First-principles data

[PBEsol ΔSCF on r²SCAN+rVV10 geometries] HfO2(-111) (monoclinic, hydroxylated, 2.3 terminal OH nm⁻² + 2.3 bridging OH nm⁻²), surface Hf atom (bonded to 6 O, and to F of the adsorbate; 1.9 Å below the adsorbate-free surface's top heavy atom) beside intact adsorbed CH2F2, areal coverage of 0.76 per square nanometer (remark: its lab check passed, but had no case like this; less sure for a transition metal in a compound): core-level Hf 4f7/2 binding-energy shift (relative to the substrate's own line) = 0.23 eV